DFT results

At the r2SCAN+rVV10 level, Nb<sub>2</sub>O<sub>8</sub>ZnZr in P2 shows a net moment of 0.00 μB per atom.